## Sc5GeS5(100) in No. 12, 11.0 Å film
LDA results
remark: doubtful: it includes the strain energy of another functional's geometry
surface energy γ: 1.77 J/m2